Simulation summary

Mg2HgHf3Ti3Ag3 (Cmm2, #35); r2SCAN; calculated band gap: 0.00 eV
Cu2CdGeS3Te (Cm, #8); HISS+SOC; calculated band gap: 1.67 eV
Fe2PtAu (110) (P4/mmm, #123), film 3.8 angstroms in thickness; PBEsol; calculated band gap: 0.00 eV
Sc6PAs5 (010) (C2/m, #12), film 11.4 angstroms in thickness; LDA; calculated band gap: 0.00 eV
BaAu2 (110) (I41/amd, #141), film 4.7 angstroms in thickness; HSE06; calculated band gap: 0.00 eV
Pt5Sn (100) (C2/m, #12), film 16.7 angstroms in thickness; HISS; calculated band gap: 0.00 eV
ordered TiSi1.5Ge0.5 (C2, #5); r2SCAN; calculated band gap: 0.00 eV
SrZn2 (P63/mmc, #194); r2SCAN; calculated band gap: 0.00 eV
V2O5 (P-1, #2); LC-ωPBE; calculated band gap: 8.59 eV; vs experiment: V2O5 (Pmmn): band gap 2.1 eV
Cu2CdSiSe3Te (010) (Cm, #8), film 4.1 angstroms in thickness; HSE06; calculated band gap: 2.34 eV
Mg3PtAu2 (101) (P4/mmm, #123), film 6.0 angstroms in thickness; r2SCAN+SOC; calculated band gap: 0.00 eV
Sc4Zn (101) (I4/mmm, #139), film 9.6 angstroms in thickness; HSE12; calculated band gap: 0.00 eV
Ag2AlTe3 (010) (Cc, #9), film 13.3 angstroms in thickness; HSE06; calculated band gap: 0.00 eV
PbSnS2 (010) (C2/m, #12), film 8.2 angstroms in thickness; HISS+SOC (remark: doubtful: the cells may differ in a second way, such as a distortion that only some of them made, so their differences needn't come from the stated change); calculated band gap: 1.58 eV; vs experiment: bulk PbSnS2 (Pnma): optical gap 1.05 eV
YAu, (100) film, thickness ≈ 11 Å, Co substituted for the outermost Au; HSE06; calculated band gap: 0.00 eV
Hf2NbVN4 (Cm); rMS-RPBEl; calculated band gap: 0.00 eV